Calculated properties

r²SCAN predicts that Cu [Fm-3m] (under a constant hydrostatic tension of 2 GPa, in tension along [100], other stresses relaxed, stress and strain counted from the hydrostatic state) (remark: past the first instability in r2SCAN) has a strain enthalpy (at 12.5% tensile strain) of 52.1 meV/atom, a strain enthalpy (at 15% tensile strain) of 75.2 meV/atom, a strain enthalpy (at 17.5% tensile strain) of 102.3 meV/atom, a strain enthalpy (at 20% tensile strain) of 132.8 meV/atom, a strain enthalpy (at 22.5% tensile strain) of 166.5 meV/atom and a strain enthalpy (at 25% tensile strain) of 202.6 meV/atom.
r²SCAN gives cubic W (wolfram) [Im-3m] (under a constant hydrostatic pressure of 8 GPa, in tension along [111], other stresses relaxed, stress and strain counted from the hydrostatic state) a strain enthalpy (at 1% tensile strain) of 2.0 meV/atom, a strain enthalpy (at 2.5% tensile strain) of 12.2 meV/atom, a strain enthalpy (at 5% tensile strain) of 44.3 meV/atom, a strain enthalpy (at 7.5% tensile strain) of 92.7 meV/atom, a strain enthalpy (at 10% tensile strain) of 153.0 meV/atom and a strain enthalpy (at 12.5% tensile strain) of 222.4 meV/atom.
r²SCAN gives cubic RuAl (ruthenium monoaluminide) [Pm-3m] (under a constant hydrostatic tension of 2 GPa, in shear on (110) along [001], other stresses relaxed, stress and strain counted from the hydrostatic state) (remark: run without spin, though a magnetic state lies lower at the highest stress; past the first instability in r2SCAN) a strain enthalpy (at 21% shear strain) of 195.2 meV/atom, a strain enthalpy (at 22.7% shear strain) of 220.1 meV/atom, a strain enthalpy (at 24.5% shear strain) of 246.9 meV/atom and a strain enthalpy (at 28% shear strain) of 297.3 meV/atom.
r²SCAN gives hexagonal AlN (aluminium nitride) [P63mc] (wurtzite structure, under a constant hydrostatic pressure of 4 GPa, in tension along [2-1-10], other stresses relaxed, stress and strain counted from the hydrostatic state) a strain enthalpy (at 1% tensile strain) of 1.1 meV/atom, a strain enthalpy (at 2.5% tensile strain) of 6.7 meV/atom, a strain enthalpy (at 5% tensile strain) of 25.4 meV/atom, a strain enthalpy (at 7.5% tensile strain) of 54.4 meV/atom, a strain enthalpy (at 10% tensile strain) of 91.7 meV/atom and a strain enthalpy (at 12.5% tensile strain) of 135.6 meV/atom.
r²SCAN gives cubic TiN (titanium(III) nitride) [Fm-3m] (under a constant hydrostatic pressure of 4 GPa, in tension along [111], other stresses relaxed, stress and strain counted from the hydrostatic state) a strain enthalpy (at 15% tensile strain) of 275.1 meV/atom.
GGA-PBEsol predicts that hexagonal Co (cobalt metal) [P63/mmc] (under a constant hydrostatic pressure of 4 GPa, in tension along [2-1-10], other stresses relaxed, stress and strain counted from the hydrostatic state) has a strain enthalpy (at 1% tensile strain) of 1.0 meV/atom, a strain enthalpy (at 2.5% tensile strain) of 6.0 meV/atom, a strain enthalpy (at 5% tensile strain) of 21.1 meV/atom, a strain enthalpy (at 6.2% tensile strain) of 30.8 meV/atom, a strain enthalpy (at 7.5% tensile strain) of 41.4 meV/atom and a strain enthalpy (at 8.4% tensile strain) of 48.7 meV/atom.
r²SCAN gives cubic Mo (molybdenum) [Im-3m] (under a constant hydrostatic tension of 2 GPa, in tension along [100], other stresses relaxed, stress and strain counted from the hydrostatic state) a strain enthalpy (at 15% tensile strain) of 297.6 meV/atom.
r²SCAN predicts that NiAl [Pm-3m] (under a constant hydrostatic pressure of 8 GPa, in tension along [111], other stresses relaxed, stress and strain counted from the hydrostatic state) (remark: past the first instability in r2SCAN) has a strain enthalpy (at 15% tensile strain) of 182.6 meV/atom, a strain enthalpy (at 17.5% tensile strain) of 230.1 meV/atom, a strain enthalpy (at 20% tensile strain) of 278.6 meV/atom, a strain enthalpy (at 22.5% tensile strain) of 327.7 meV/atom, a strain enthalpy (at 25% tensile strain) of 376.8 meV/atom and a strain enthalpy (at 27.5% tensile strain) of 425.5 meV/atom.
r²SCAN predicts that Si [Fd-3m] (under a constant hydrostatic tension of 2 GPa, in tension along [100], other stresses relaxed, stress and strain counted from the hydrostatic state) has a strain enthalpy (at 30% tensile strain) of 665.4 meV/atom and a strain enthalpy (at 32.5% tensile strain) of 747.6 meV/atom.
r²SCAN gives GaAs [F-43m] (under a constant hydrostatic pressure of 4 GPa, in tension along [111], other stresses relaxed, stress and strain counted from the hydrostatic state) a strain enthalpy (at 15% tensile strain) of 196.3 meV/atom, a strain enthalpy (at 17.5% tensile strain) of 253.2 meV/atom, a strain enthalpy (at 20% tensile strain) of 310.7 meV/atom and a strain enthalpy (at 22.5% tensile strain) of 365.6 meV/atom.
r²SCAN predicts that hexagonal TaN (tantalum(III) nitride) [P-6m2] (WC-type structure, under a constant hydrostatic tension of 2 GPa, in tension along [0001], other stresses relaxed, stress and strain counted from the hydrostatic state) has a strain enthalpy (at 1% tensile strain) of 2.6 meV/atom, a strain enthalpy (at 2.5% tensile strain) of 16.1 meV/atom, a strain enthalpy (at 5% tensile strain) of 61.8 meV/atom, a strain enthalpy (at 7.5% tensile strain) of 133.6 meV/atom, a strain enthalpy (at 10% tensile strain) of 228.5 meV/atom and a strain enthalpy (at 12.5% tensile strain) of 343.7 meV/atom.
r²SCAN predicts that tetragonal WSi2 (tungsten silicide) [I4/mmm] (C11b structure, under a constant hydrostatic tension of 2 GPa, in tension along [001], other stresses relaxed, stress and strain counted from the hydrostatic state) (remark: past the first instability in r2SCAN) has a strain enthalpy (at 10% tensile strain) of 163.2 meV/atom, a strain enthalpy (at 12.5% tensile strain) of 233.5 meV/atom, a strain enthalpy (at 15% tensile strain) of 307.5 meV/atom, a strain enthalpy (at 16.2% tensile strain) of 345.1 meV/atom, a strain enthalpy (at 17.5% tensile strain) of 382.8 meV/atom and a strain enthalpy (at 20% tensile strain) of 456.7 meV/atom.
r²SCAN predicts that cubic Ta (elemental tantalum) [Im-3m] (under a constant hydrostatic pressure of 4 GPa, in tension along [111], other stresses relaxed, stress and strain counted from the hydrostatic state) (remark: the structure may change to another form before the highest stress) has a strain enthalpy (at 9.4% tensile strain) of 83.2 meV/atom, a strain enthalpy (at 10% tensile strain) of 91.4 meV/atom, a strain enthalpy (at 12.5% tensile strain) of 126.7 meV/atom, a strain enthalpy (at 15% tensile strain) of 168.2 meV/atom, a strain enthalpy (at 17.5% tensile strain) of 216.5 meV/atom and a strain enthalpy (at 20% tensile strain) of 270.8 meV/atom.
r²SCAN gives Rh [Fm-3m] (under a constant hydrostatic pressure of 8 GPa, in shear on (111) along [11-2], other stresses relaxed, stress and strain counted from the hydrostatic state) a strain enthalpy (at 1.4% shear strain) of 1.3 meV/atom, a strain enthalpy (at 3.5% shear strain) of 7.7 meV/atom, a strain enthalpy (at 7% shear strain) of 29.4 meV/atom, a strain enthalpy (at 10.5% shear strain) of 61.9 meV/atom, a strain enthalpy (at 12.2% shear strain) of 80.7 meV/atom and a strain enthalpy (at 14% shear strain) of 100.5 meV/atom.
r²SCAN gives GaN [P63mc] (wurtzite structure, under a constant hydrostatic tension of 2 GPa, in tension along [2-1-10], other stresses relaxed, stress and strain counted from the hydrostatic state) a strain enthalpy (at 1% tensile strain) of 1.0 meV/atom, a strain enthalpy (at 2.5% tensile strain) of 6.4 meV/atom, a strain enthalpy (at 5% tensile strain) of 24.7 meV/atom, a strain enthalpy (at 7.5% tensile strain) of 53.1 meV/atom, a strain enthalpy (at 10% tensile strain) of 90.4 meV/atom and a strain enthalpy (at 12.5% tensile strain) of 135.0 meV/atom.
r²SCAN predicts that InP [F-43m] (under a constant hydrostatic pressure of 4 GPa, in tension along [100], other stresses relaxed, stress and strain counted from the hydrostatic state) (remark: past the first instability in r2SCAN) has a strain enthalpy (at 27.5% tensile strain) of 404.4 meV/atom, a strain enthalpy (at 30% tensile strain) of 475.8 meV/atom, a strain enthalpy (at 32.5% tensile strain) of 548.4 meV/atom, a strain enthalpy (at 35% tensile strain) of 620.2 meV/atom and a strain enthalpy (at 37.5% tensile strain) of 687.1 meV/atom.